DFT results

La₃PtCu (C2/m, no. 12), (010) surface, 4.0 Å film / PET-MAD-S 1.6 (machine-learned potential) / γ_surf 0.87 J m-2
Hf₂S₃ (R3̄, no. 148), (112̄0) surface, 12.1 Å film / r²SCAN+SOC (remark: doubtful: it includes the strain energy of another functional's geometry) / γ_surf 0.87 J m-2